DFT (r2SCAN) gives Fe2NiB(310) (I-4, #82) an E_surf of 2.59 J m-2. r²SCAN+rVV10 predicts that Mg3VIn8Sn4As16 (Cm, #8) has a density ρ of 5.11 g/cm^3, a decomposition energy ΔEd (compound minus competing phases) of 45 meV/atom, a cohesive energy (E_coh) of 3.28 eV per atom and an electronic density of states at the Fermi level N(EF) of 0.02 per eV per atom. DFT (r2SCAN) predicts that ZrGaAl2 (I4/mmm, #139) has a formation energy of -0.52 eV per atom. DFT (r2SCAN) predicts that the (001) surface of CeCuGe2 (Cmcm) has an E_vac − EF of 3.82 eV. r²SCAN (on a learned potential's structures, which DFT didn't relax again where its forces were small, with any size correction from that potential's own relaxations) gives scheelite-type PbWO4 a lowest energy barrier for long-range migration of interstitial Cu of 0.469 eV. DFT (r2SCAN) gives the (11-20) surface of Fe2Ga3 (P-3m1) an E_vac − EF of 4.62 eV. DFT (r2SCAN) predicts that W11Al4(101) (P4_2/mnm, #136) has an E_surf of 3.13 J m-2. a fit to the RPA's screening (on r²SCAN's bands) predicts that half-Heusler NbRhSn has a reciprocal screening length of 1.42 Å⁻¹. r²SCAN+rVV10 predicts that Na2Sn2Se3 (P2_1/c, #14) has a volume of 27.0 Å³/atom. DFT (r2SCAN) gives Nb18CrGa11 (C2, #5) a maximum local moment m_max of 2.32 Bohr magnetons, a saturation magnetisation μ_0M_s of 0.00 T, an abs(P(EF)) of 0.00 % and a lowest energy among non-FM spin configurations, referenced to FM of -10 meV per magnetic atom. DFT (r2SCAN) predicts that the (100) surface of beta-NaVO3 (Pnma) (remark: the crystal distorts in a learned potential) has a semilocal EA of 3.63 eV and an ionization potential (semilocal DFT) of 7.00 eV. r²SCAN+rVV10 predicts that LiHoS2(0001) (R-3m, #166) (remark: may be polar) has an E_surf of 1.49 J m-2. DFT (r2SCAN) predicts that Ta2Nb8C9 (C2, #5) (no spin) has a calculated bandgap energy of 0.00 eV. r²SCAN, with faces that a learned potential relaxed and DFT didn't gives β′-NbRu a formation energy of a 5 nm nanoparticle from MLIP-relaxed slabs (no DFT relaxation) of 0.098 eV per atom. r²SCAN+rVV10 gives α-Hf(10-12) an E_vac − EF of 3.74 eV. In the lab, Hf (P63/mmc) shows a work function of 3.53 eV (thermionic). HSE06, as a correction to r²SCAN+rVV10 gives Li2SnTeO6(110) (Pnn2, #34) (remark: from the mean of two faces 0.4 eV apart) an IP (HSE06) of 7.92 eV and an electron affinity (EA) from the HSE06 hybrid functional of 3.37 eV. DFT (r2SCAN) gives CuGeAsSe (Pca2_1, #29) a volume of 21.8 Å³/atom. r²SCANh predicts that Zn2Sn2SbP3 (C2, #5) has a magnetic moment per atom of 0.00 Bohr magnetons per atom. r²SCAN+rVV10 predicts that Ag2HgI2(0001) (R-3m, #166) (atoms: as cut) has an ionization potential (semilocal DFT) of 5.53 eV and a semilocal EA of 4.18 eV. r²SCANh gives PbSnTe2 (P4/mmm, #123) a volume of 33.5 Å³/atom. DFT (r2SCAN) predicts that MoAl2(111) (Fddd, #70) has an E_vac − EF of 4.30 eV. hybrid DFT (HSE06) predicts that Y2HfO5 (Cmcm) has a formation energy of -3.69 eV per atom. hybrid DFT (HSE06) gives Mg2SnGeP4 (I-4) a calculated bandgap energy of 2.25 eV. HSE06+D3 gives Bi4Te5S (Cm, #8) a magnetic moment per atom of 0.00 Bohr magnetons per atom. r²SCAN+rVV10 predicts that Sm3RuGa3 (Cmcm, #63) has a density ρ of 8.18 g/cm^3, a decomposition energy ΔEd (compound minus competing phases) of 67 meV/atom and an electronic density of states at the Fermi level N(EF) of 0.49 per eV per atom. DFT (r2SCAN) gives MgAg2Cd(331) (Fm-3m, #225) (remark: perhaps lowered by a distortion) an E_surf of 0.97 J m-2. DFT (r2SCAN) gives InGa2P3(33-1) (Cc, #9) an E_surf of 0.83 J m-2. r²SCAN, against HSE06's band edges predicts that a P interstitial in YScO3 (Ibca, #73) has a donor level below the CBM of 1.91 eV, an acceptor ionization energy ΔEA from the valence band edge of 3.70 eV and a distance of the deepest charge transition level from the closer band edge of 2.57 eV. DFT (r2SCAN) predicts that FeB2 (Pmmn, #59) has a maximum local moment m_max of 0.46 Bohr magnetons, a saturation magnetisation μ_0M_s of 0.00 T, an abs(P(EF)) of 0.00 % and a lowest energy among non-FM spin configurations, referenced to FM of -14 meV per magnetic atom. DFT (r2SCAN) gives chalcopyrite BeSiAs2 (I-42d) a formation energy of -0.30 eV per atom. hybrid DFT (HSE06) gives Ca4Zr3TiO12 (P-1, #2) a calculated smallest valence-to-conduction band separation at the same k-point of 4.62 eV, a bandgap calculated with spin–orbit coupling (SOC) of 4.61 eV, a density ρ of 4.51 g/cm^3 and a decomposition energy ΔEd (compound minus competing phases) of 13 meV/atom. r²SCAN+U gives Ni7SnTa16O48 (C2/m) a volume of 11.4 Å³/atom.